Simulation summary

## Fm-3m Cu(110) on F-43m BAs(110), fit 3
r2SCAN+rVV10 results
remark: this method failed a lab check: work of separation
ideal work of separation (W_sep): 1.87 J/m2

## NiSe₂ bilayer
r2SCAN+rVV10 results
remark: this method failed a lab check: work of separation
work of adhesion (Wad): 0.431 J/m2

## Ru(0001) on top of trigonal SiO₂(011̄1), coincidence cell 3
r2SCAN+rVV10 results
remark: this method failed a lab check: work of separation
ideal work of separation (W_sep): 1.53 J/m2

## In(001) on top of Nb₃Si(100)
r2SCAN+rVV10 results
ideal work of separation (W_sep): 2.55 J/m2
smallest cross-interface atomic separation: 2.65 Å
ΔΦ (film relative to the substrate): 0.451 eV

## P63/mmc MoS2(0001) on P42/mmc PtS(112)
r2SCAN+rVV10 results
ideal work of separation (W_sep): 0.391 J/m2
smallest cross-interface atomic separation: 2.55 Å
interface dipole Δ: -0.509 eV

## Al(111) on top of InGaZnO₄(112̄0)
r2SCAN+rVV10 results
remark: this method failed a lab check: work of separation
ideal work of separation (W_sep): 1.71 J/m2

## NdSe(100) on top of CuCrO₂(11̄02)
r2SCAN+rVV10 results
remark: this method failed a lab check: work of separation
ideal work of separation (W_sep): 1.40 J/m2

## Na₂O(110) on top of RbH(100)
r2SCAN+rVV10 results
ideal work of separation (W_sep): 0.337 J/m2
smallest cross-interface atomic separation: 2.36 Å
interface dipole Δ: 0.987 eV

## NaCl(110) on top of SiGe(110)
r2SCAN+rVV10 results
ideal work of separation (W_sep): 0.678 J/m2
smallest cross-interface atomic separation: 2.46 Å
interface dipole Δ: -1.92 eV

## YF₃(101) on top of LaNbO₄(221̄)
r2SCAN+rVV10 results
ideal work of separation (W_sep): 1.44 J/m2
smallest cross-interface atomic separation: 2.21 Å
interface dipole Δ: 0.292 eV

## Cs₂HgO₂(101) on top of RbTmO₂(101̄4)
r2SCAN+rVV10 results
ideal work of separation (W_sep): 0.515 J/m2
smallest cross-interface atomic separation: 2.85 Å
interface dipole Δ: -0.798 eV

## SrHfO₃(001) on top of cubic CdS(110)
r2SCAN+rVV10 results
ideal work of separation (W_sep): 1.25 J/m2
smallest cross-interface atomic separation: 2.33 Å
interface dipole Δ: -0.869 eV